DFT results

Q: What does rev-vdW-DF2 give for solid Al2(tBu)4(CH5N2)2 (CH5N2 has SMILES C[N-]N) (molecular crystal, space group P21/c, 2 formula units per primitive cell, an ordered model of a disordered crystal)?
A: The crystal density is 1.055 g cm⁻³ and the lattice repeat distance along the unique axis is 11.946 angstrom.

Task: estimate the scalar-relativistic r2SCAN result for an isolated pair of neutral Al and Ru atoms (lowest electronic state found).
Answer: energy of the highest occupied orbital at an internuclear distance of 1.8 Å -3.69 eV and energy of the highest occupied orbital at an internuclear distance of 2 Å -3.67 eV

Q: What does rev-vdW-DF2//r2SCAN+rVV10 give for the reaction O-H* + Hf(NMe2)4 → O-Hf(NMe2)3* + HNMe2 (with further changes of bonds; Hf(NMe2)4 = tetrakis(dimethylamido)hafnium) on OH-passivated 4H-SiC(0001) (one Si–OH bond per topmost Si) (0.98 nm² cell) (remark: not checked against measurements; includes a surface proton's move; on the hexagonally stacked one of this polytype's two terraces)?
A: The ΔE, separated reactants → separated products, annealed surface is -2.78 eV.

Q: What does rev-vdW-DF2//r2SCAN+rVV10 give for the reaction [C2H3O2]* + HfCp2Cl2 → Cl* + [C2H3O2]Hf(C5H5)2Cl* (HfCp2Cl2 = dichlorobis(cyclopentadienyl)hafnium) at a full inhibitor layer of acetic acid (bound by AcOH → C2H3O2* + ½ H2; 7.4 per nm²) on pristine W(110) (1.48 nm² cell) (remark: not checked against measurements; from a constrained structure, not a true saddle)?
A: The E_TS relative to the separated reactants is 5.17 eV and the energy barrier with respect to the adsorbed state is 5.63 eV.

Task: estimate the RPBE//r2SCAN+rVV10 result for the ligand transfer F* + AlCl(CH3)2 → Cl* + AlF(CH3)2, which hands Cl to a top Hf atom (originally bonded to 5 F and 3 O; already with 1 Cl in place of as many F) on m-HfO₂(1̄11) fluorinated to 18.3 F per nm² (1.31 nm² cell) (remark: r2SCAN+rVV10 missed its lab check on barriers; a lower path may exist; the ligand ends on another atom; the starting surface has a lower form; the surface is metastable, as it has a lower form).
Answer: maximum energy climb along the path through desorption, from any state to a later one 1.05 eV

Task: estimate the r2SCAN+rVV10 result for an unsupported 5-cation-layer Hf₀.₅Zr₀.₅O₂ (1̄11) slab cleaved from the monoclinic P21/c phase (Hf and Zr in alternate planes, with 1 × (O replaced by 2 F) on each face per 44 Å² cell) (remark: not checked against measurements).
Answer: mean cation–anion bond length in cation layer 1 (numbered from the higher-vacuum-level side) 2.124 angstrom, mean cation–anion bond length in cation layer 2 (numbered from the higher-vacuum-level side) 2.136 angstrom, mean cation–anion bond length in cation layer 3 (numbered from the higher-vacuum-level side) 2.134 angstrom, mean cation–anion bond length in cation layer 4 (numbered from the higher-vacuum-level side) 2.135 angstrom and mean cation–anion bond length in cation layer 5 (numbered from the higher-vacuum-level side) 2.130 angstrom

Task: estimate the ωB97X-D3(BJ) result for the reactant complex of the gas-phase silylation Cu(Me-amd) + SiH4 → Cu(SiH3) + HMe-amd (singlet; HMe-amd: N,N'-dimethylacetamidine, Me-amd: N,N'-dimethylacetamidinate).
Answer: Cu-N internuclear distance for the bond broken in going from reactants to products 1.99 angstrom, Mayer bond order of the Cu–N bond broken in the reaction 1.00, H-Si internuclear distance for the bond broken in going from reactants to products 1.63 angstrom, Mayer bond order of the H–Si bond broken in the reaction 0.51, Cu–Si distance (bond formed in the reaction) 2.32 angstrom and Cu-Si Mayer bond order (bond formed by the reaction) 0.57

Task: estimate the r2SCAN+rVV10 result for SiCl₃ adsorbed on silanol-terminated α-cristobalite SiO₂(101), 4.9 single (non-geminal) silanols per nm² (coverage 0.61 per nm², intact).
Answer: shortest O-H···Cl hydrogen bond length, from surface H to acceptor Cl 2.50 angstrom and maximum change in Si–Cl bond length upon adsorption 0.033 angstrom

Task: estimate the r2SCAN+rVV10 result for Hf₀.₅Zr₀.₅O₂ in the antipolar Pbca structure with a cation-site Ce doping level of 6.25% (clamped to the polar phase's (111) plane at +1% biaxial strain, in its own lowest orientation, one quasi-random Hf15Zr15Ce2O64 cell).
Answer: mean Ce charge state from Bader partitioning, positive for electron loss 2.42 e, mean Hf charge state from Bader partitioning, positive for electron loss 2.73 e, mean Zr charge state from Bader partitioning, positive for electron loss 2.69 e and mean O charge state from Bader partitioning, positive for electron loss -1.35 e

Q: What does LAK on r2SCAN geometries give for a Zn atom (bonded to 4 O at 1.96 to 2.07 Å) in amorphous In-Ga-Zn oxide (In:Ga:Zn = 5:1:3) (defect-free, quenched sample 3) (remark: such values missed their lab check; a learned potential made the glass)?
A: The ⁶⁷Zn quadrupolar coupling constant C_Q is 11.8 MHz.

Q: What does optB88-vdW//rev-vdW-DF2 give for the carbon-depositing step CH₂C* → CH₂* + C* on the (111) face of iridium (remark: the same calculation in rev-vdW-DF2 missed its lab check; further bonds break past the saddle)?
A: The reaction barrier measured from the adsorbed reactant is 1.91 eV.

Q: What does HSE06 on r2SCAN geometries give for a Ga atom (neighbours O at 1.83, 1.90, 1.95 and 2.32 Å; nearest metal Zn at 2.48 Å; 1.93 Å from the defect) with the most spin in its sphere at an O vacancy (charge +1; the missing O was bonded to 1 In, 1 Ga and 2 Zn; nearest metals Ga at 1.9 Å, Zn at 2.2 Å, Zn at 2.2 Å, In at 2.4 Å and In at 3.5 Å) in amorphous In-Ga-Zn oxide (In:Ga:Zn = 3:2:1) (remark: a learned potential made the glass; it may ionize in a larger cell; this form is never the stable one in HSE06)?
A: The spin-up minus spin-down s-electron count in the atomic PAW sphere is 0.071 electrons, the l = 1 projected spin population in the atom's PAW augmentation sphere is 0.087 electrons and the d-orbital spin population in the atom's PAW sphere is 0.018 electrons.

Q: What does CCSD(T)//ωB97X-D3(BJ) give for the gas-phase dissociative ionization e⁻ + BMeCl2 → BCl2 + CH3⁺ + 2 e⁻ (remark: not checked against measurements)?
A: The minimum energy thermochemically required for the reaction at 0 K is 14.30 eV.

Task: estimate the r2SCAN+rVV10 result for HfCl4 adsorbed on a full inhibitor layer of 3-hexyne (bound by hexyne + H* → C6H11*; 2.7 per nm²) on a-TiO₂ slab with 4.1 surface OH per nm² (1.46 nm² cell) (remark: one patch of a glass that a learned potential made).
Answer: d(Cl_ads–Ti_surf), shortest 2.56 angstrom, d(Hf_ads–O_surf), shortest 2.15 angstrom, precursor Hf height relative to the top of the undisturbed layer (highest heavy atom) -2.5 angstrom and net Bader charge of the adsorbed molecule -0.09 e

Task: estimate the HSE06 hybrid DFT result for Sb on As's site in monoclinic As2Se3 in P21/c (on the 4e site with 3 Se neighbours at a mean 2.43 Å).
Answer: only stable charge state q 0.00 e

Q: What does r2SCAN+rVV10 give for an inhibitor layer of thiophene (bound by thiophene → C4H4S*) on bare Mo(110) (1.54 nm² cell) (remark: this method missed its lab check on layers' densities and losses; a denser layer of further products may form)?
A: The mean reaction energy of the molecules added between 2 and 2.6 per nm² is -4.16 eV.